Computed values

r²SCAN run on Mn₂FeZnN [P4/mmm] finished: net magnetization = 0.0 μB per atom
r²SCAN run on Sr₂EuNbO₆ [P2₁/c] finished: net magnetization = 0.6 μB per atom
r²SCAN run on Ca11Fe2N10 [Cm] finished: net magnetization = 0.0 μB per atom
r²SCAN run on ZrCo₈Zn₃ [P3m1] finished: net magnetization = 1.0 μB per atom
r²SCAN run on TaCrGa [Imma] finished: net magnetization = 0.0 μB per atom
r²SCAN run on Fr₂KAuF₆ [Fm3̄m] finished: net magnetization = 0.0 μB per atom
r²SCAN run on Y₃CoNi₂ [Pnma] finished: net magnetization = 0.0 μB per atom
r2SCAN+U run on FrUF6 [R-3] finished: net magnetization = 0.1 μB per atom